Simulation summary

compound, symmetry, case, method, remark, result
"4H-SiC(0001), with one OH on each top Si atom", -, "ordered monolayer of the aminosilane C6H17NSi (O-H* + R-SiMe2(NMe2) → O-SiMe2R* + HNMe2, R = ethyl)", optB88-vdW on rev-vdW-DF2 geometries, this kind of calculation missed its lab check; on the hexagonally stacked one of this polytype's two terraces, "most stable coverage by energy per molecule (among 2.04, 2.44 and 3.05) 2.04 molecules/nm²"
HfZrO4, Pc, "C-on-O substitution, 2Hf+2Zr-coordinated O site (mean 2.19 Å), net spin polarization 0 μB in the +2 charge state and 1 μB in the +1 charge state, +1 state taken in its metastable configuration", r²SCAN, it has rearranged away from the named sites; one charge is never the lowest (negative U); such energies were too low in their lab check, "vertical excitation energy from the defect level to the CBM, initial charge state +1 1.91 eV"
"an As dangling bond (backed by one Al, one Ga and one In) with added Cl near the interface of Al2O3 on As-terminated In0.5Ga0.5As(001)", -, "1.1 Å into the In0.5Ga0.5As from interface 1, the upper As-terminated (001) face of In0.5Ga0.5As against Al2O3", HSE06, "one site in one model; the site was built around H, so may be tight; a lower structure may be missing; the passivant doesn't stay bonded at the defect; the defect moves or rebonds away from this site; not checked against measurements", "energy released on binding a free Cl atom, with the defect in charge state 0 both before and after 3.52 eV; chlorine binding energy referenced to the free atom (Fermi energy at the In0.5Ga0.5As valence-band maximum, positive if favourable) 2.97 eV; binding energy with respect to free atomic chlorine for a mid-gap Fermi level in In0.5Ga0.5As (positive means favourable) 3.23 eV; binding energy relative to an isolated Cl atom with the Fermi level at the conduction band minimum of In0.5Ga0.5As (positive = bound) 3.49 eV"
tetragonal (P42/nmc) HfO2 with Ca on 3.12% of the cation sites and Ta on 6.25% of the cation sites, -, "stress-free, one quasi-random Hf29Ta2CaO64 cell", r²SCAN+rVV10, "the tetragonal cell is distorted, and is tetragonal only on average", mass density 10.351 g/cc; effective polar phonon frequency 261 cm^-1
amorphous Ga-Zn mixed oxide with a molar Ga-to-Zn ratio of 1:5, -, "Zn atom (with a share of the trapped electrons; neighbours O at 1.94 and 2.19 Å; nearest metal Zn at 2.51 Å; 3.98 Å from the defect) at interstitial H (charge -1; as a hydroxyl; nearest metals Zn at 2.3 Å, Zn at 2.5 Å, Zn at 2.8 Å, Zn at 3.0 Å and Zn at 3.4 Å)", r²SCAN, "a learned potential made the glass; metals trap two of the electrons, and in HSE06 such forms are almost never as stable as charge +1; includes a lasting rearrangement of the glass", increase in s-electron count within the atomic sphere relative to the same atom without the defect 0.16
reactant complex of the gas-phase oxidative addition MoCp2 + GeH4 → MoH(GeH3)Cp2, -, triplet spin state, r²SCAN-D4//ωB97X-D3(BJ), not checked against measurements, enthalpy at 298 K with respect to the infinitely separated reactants -8.7 kJ/mol
cluster of 3 magnesium atoms on adsorbate-free CoSi2(111) whose surface is a Si-Co-Si trilayer, -, most stable isomer lying flat on the surface, r²SCAN+rVV10, -, "minimum Mg-Mg interatomic distance in the cluster 3.83 angstrom; closest contact with a surface Si atom 2.58 angstrom; sum of the Bader charges of the cluster atoms 4.48 e; m_s of the cluster (Hirshfeld, net) 0.0 μB; adhesion energy of the cluster to the support, without cluster relaxation energy (positive = attractive) 8.51 eV"
c-Si, -, "complex formed by interstitial Cl and As at a substitutional site, total spin moment of 1 μB in the +1 charge state and 0 μB in the 0 charge state, with a metastable structure in the 0 charge state", HISS, "one charge is never the lowest (negative U); other motions may carry the capture; one vibration describes it poorly; such barriers missed their lab check, and real ones can be far lower", Marcus barrier for hole capture in charge state 0 0.55 eV